Simulation summary

crystal	space group	method	remark	formation energy per atom [eV/atom]
Li2CdSiSe4	I-42m	HSE	doubtful: it includes the strain energy of another functional's geometry	-0.95
YCuS2	R-3m	HSE	-	-1.56
BaFeGeO6	P312	vdW-DF-C09	doubtful: it includes the strain energy of another functional's geometry	-1.80
Ta5BSn3	P63/mcm	SevenNet-0 (machine-learned potential)	-	-0.14
TiNb2TaC4	P2/m	BEEF-vdW	-	-0.71
InSb3S2Se2Te2	Cm	rev-vdW-DF2	-	-0.31
MgScPt2Ga2	P-3m1	DFT-LDA	doubtful: it includes the strain energy of another functional's geometry	-0.88
InAl3P3As	P3m1	r2SCAN+D3(BJ)	-	-0.59
WPt2S4Te2	C2/m	PET-OMat-S (machine-learned potential)	-	-0.19
BaIr2In5	Immm	r²SCAN	-	-0.43
ScRu2	Fd-3m	vdW-DF-cx	-	-0.31
In4GeS3	I4/mmm	r²SCAN	-	-0.44
Mg2PbHg2Te5	R3m	vdW-DF-C09	doubtful: it includes the strain energy of another functional's geometry	-0.38
Mg3Pd4Al	I4/mmm	HSE	-	-0.92
HfH2Se2	C2/m	DFT-LDA	doubtful: it includes the strain energy of another functional's geometry	-0.79
Bi2Sb2Se3Te3	Pm	GGA-PBEsol	-	0.00
Ca2IrRhZn4	Amm2	HSE	-	-0.41
Na4SO5	I4	MACE-MPA-0 (machine-learned potential)	-	-1.57
ordered In0.6Ga0.4P	P4/mmm	HSE	doubtful: it includes the strain energy of another functional's geometry	0.12
HfTiSi2O8	P3	MACE-MPA-0 (machine-learned potential)	-	-3.12
MnIr2Ge	Fm-3m	HSE	doubtful: it includes the strain energy of another functional's geometry	-0.45
La2Rh4Si4ON	P4/mmm	HSE	doubtful: it includes the strain energy of another functional's geometry	-1.51
In5AlP3Sb3	P3m1	SCAN+rVV10	-	-0.20
Tl2Al2Se3S	Pm	MACE-MPA-0 (machine-learned potential)	-	-0.76